| Formula | Space group | System | Method | Result |
|---|---|---|---|---|
| Ga4Sb3As | P-43m | (310) surface | r2SCAN+rVV10 | surface energy 0.78 J m⁻² |
| RhZn6 | Cmmm | (010) surface | r2SCAN+rVV10 | surface energy 1.24 J m⁻² |
| Mg2Sn2As3P | C2 | - | ensemble Monte Carlo (on r2SCAN's valleys corrected by HSE06) | drop in electron drift velocity from its peak to its value at twice the peak field 32 %; peak electron drift velocity 1.86 10⁷ cm/s; electric field to reach 90% of the maximum electron drift velocity 9.1 kV/cm; Monte Carlo electron mobility along the field 2800 cm2/V·s; field strength at which the electron drift velocity vd peaks 13 kV/cm; average energy per electron in an electric field of 100 kV/cm 0.548 eV |
| Y3TiN4(201) surface | Cmmm | - | r²SCAN | surface energy 0.96 J m⁻² |